Computed values

Task: estimate the HISS+SOC result for a (10-10)-oriented surface of cesium beryllium phosphide Cs4BeP2 in R-3m, rhombohedral (t_film = 8.6 Å).
Answer: IP 1.7 eV

Q: What does PBEsol give for the (11-20) surface of SrMg2As2 in P-3m1 (17.6 Å film)?
A: The IP is 4.3 eV.

Task: estimate the HSE06 result for an As1 Ca2 Mg1 Sb1(1 0 0) slab in Cmc21, orthorhombic (t_film = 8.8 Å).
Answer: IP 4.1 eV

Task: estimate the HSE06 result for a (1 0 0)-oriented surface of indium aluminum antimonide In2Al3Sb5 in I-4m2, tetragonal (t_film = 6.7 Å).
Answer: IP 5.1 eV

Q: What does r2SCAN+D3(BJ) give for a sheet of LaBrI2 in Cmcm (2 layers)?
A: The IP is 6.5 eV.

Task: estimate the LDA result for the (11-20) surface of CdHgSSe in P3m1 (4.2 Å film).
Answer: IP 5.8 eV

Task: estimate the HSE12 result for the (11-20) surface of Na2Li2CaBi2 in R-3m (12.3 Å film).
Answer: IP 4.1 eV

Q: What does r2SCAN+D3(BJ)-ATM give for the neutral point defect Se_S (site 2 of 2) in a sheet of In8 S2 Se5 Te1 (32-atom simulation cell) (remark: doubtful)?
A: The IP is 6.1 eV.

Q: What does HSE06 give for the point defect Pb_Ir in a sheet of F1 Ir1 S1 (substituted fraction x = 1/12) (remark: doubtful)?
A: The IP is 5.9 eV.

Task: estimate the rVV10 result for a (0 1 0)-oriented surface of aluminum oxide Al2O3 in P21/c, monoclinic (t_film = 12.0 Å).
Answer: IP 7.4 eV

Task: estimate the PBEsol result for the (100) surface of Ca2CuF8 in C2/m (4.4 Å film).
Answer: IP 6.5 eV

Task: estimate the TASK result for a fluorite-type RaF2(1 1 0) slab (t_film = 6.7 Å).
Answer: IP 6.2 eV